{"compound": "second transition state in the aqueous cleavage of the Ge-O bond of GeCl(OH)2-OGeH3 (a cluster model of GeO2) by acid hydrolysis with H3O⁺", "system": "3 further explicit waters, etchant at 1 mol/L, associative path; at this point: H transfer", "method": "B3LYP-D4/C-PCM", "Ge(central)–O(leaving) bond length [Å]": 1.961, "magnitude of the imaginary wavenumber [1/cm]": 463}